First-principles data

With DFT-r2SCAN, we obtain for LiGaSi (lithium gallium silicide) (F-43m) (remark: signs depend on the cell's orientation) a second-order non-linear optical coefficient d14 of 56.0 pm/V.
With r²SCAN + spin-orbit coupling, we obtain for hole carriers in barium indate (P4/mmm) (remark: The undoped crystal's own electrons and holes change the coefficient by 10 μV/K or more up to 10¹⁸ per cm³ at 600 K and up to 10¹⁹ at 900 K, and the second set's often at heavier doping and lower temperature too. Those values, of which some even have their sign reversed, hang on the gap, and on giving electrons and holes the same relaxation time. r2SCAN usually makes a gap too narrow. HSE06 gives these bands a gap of 1.45 eV) a thermopower at 900 K for a doping level of 1e+18 cm⁻³ of -31 μV/K, a thermopower at 900 K for a doping level of 1e+19 cm⁻³ of 505 μV/K, a thermopower at 900 K for a doping level of 1e+20 cm⁻³ of 349 μV/K and a thermopower at 900 K for a doping level of 1e+21 cm⁻³ of 176 μV/K.
With DFT-r2SCAN, we obtain for potassium bismuth tungstate (C2/c) a maximum polar-mode LO frequency ω_LO of 935 1/cm.
With DFT-r2SCAN, we obtain for CsMgH3 (cesium magnesium hydride) (R-3m) a strongest IR peak position of 680 1/cm, an absolute infrared intensity of the most intense band of 3755 km/mol, a total infrared intensity of 8845 km/mol and a maximum polar-mode LO frequency ω_LO of 1205 1/cm.
With HSE06 + spin-orbit coupling, we obtain for electrons in In2GeS4 (C2/m) a thermopower at 600 K for a doping level of 1e+18 cm⁻³ of -561 μV/K, a thermopower at 600 K for a doping level of 1e+19 cm⁻³ of -365 μV/K, a thermopower at 600 K for a doping level of 1e+20 cm⁻³ of -188 μV/K and a thermopower at 600 K for a doping level of 1e+21 cm⁻³ of -59 μV/K.
With DFT-r2SCAN, we obtain for BaSrNF (R3m) (at 300 kelvin) a phonon frequency below which 50% of the heat is carried for a grain size of 100 nm of 68 1/cm and a phonon frequency below which 90% of the heat is carried for a grain size of 100 nm of 242 1/cm.
With r²SCAN+U and HSE06, we obtain for cobalt hydroxychloride (C2/m) an ε_s of 6.
Calculations on CdCl2-type cadmium bromide with r²SCAN+rVV10 yield an rms atomic displacement of cadmium per Cartesian direction at 298 K of 0.146 Å and an rms atomic displacement of bromine per Cartesian direction at 298 K of 0.137 Å.